Calculated properties

crystal & case & functional & remark & result \\
\hline
elementary step Mo(CH2CHCH2)(CO)2* + * → Mo(CH2CHCH2)(CO)* + CO* on Mo(110) & - & harmonic transition-state theory on r2SCAN+rVV10//rev-vdW-DF2 & the same calculation in rev-vdW-DF2 missed its lab check on barriers & decadic logarithm of the forward rate coefficient in s⁻¹ at 200 °C 9.3; decadic logarithm of the forward rate coefficient in s⁻¹ at 300 °C 10.1; decadic logarithm of the forward rate coefficient in s⁻¹ at 400 °C 10.6; common logarithm of the rate constant of the back reaction in s⁻¹ per site, at 300 °C and unit coverages 9.8 \\
gas-phase reaction Zr(NEt2)4 → ZrH(NEt2)3 + EtN=CHMe & - & ωB97M(2)//PBE0-D3(BJ) & not checked against measurements & ΔrH(298 K) 163.1 kJ mol⁻¹ \\
second intermediate in the aqueous cleavage of the Si-O bond of Si(OH)2-O in the ring Si(OH)2O(SiH2O) (a cluster model of strained SiO2) by OH⁻ & 3 further explicit waters, etchant at 1 mol/L, associative path; at this point: adduct & B3LYP-D4/C-PCM & - & length of the Si–O bond to the leaving group 1.818 angstrom \\
fluorine-doped silicate glass (SiOF) with 7 at% F (Si36F8O68 supercell) & one He atom, at the migration bottleneck of one glass model, inside a ring with 7 Si and 7 O members, centred 2.1 Å from the nearest atom before gas insertion, tightest contact 2.37 Å from guest He to host O & PBE0-D3(BJ) on r2SCAN+rVV10 geometries & not checked against measurements; the glass is a bond-switching model & overall permeation barrier along the optimal minimum-energy path (MEP) through the glass, referenced to the isolated gas species 0.18 eV; diffusion energy barrier ΔE_diff (top of the easiest pathway through the glass, with the lowest-energy site as zero) 0.23 eV \\